Calculated properties

formula & space group & method & result \\
\hline
As$_{3}$GaIn$_{3}$N & Pm & DFT (PBE) & mean bond length between the N site and its 4 nearest neighbours 2.272 Å \\
P$_{2}$SiZn & P3m1 & r2SCAN+rVV10 & mean density of states in a window of roughly ±0.2 eV centred on E$_{F}$ 0.168 states/eV per atom; average electron speed at the Fermi level 3.388 10⁵ m/s \\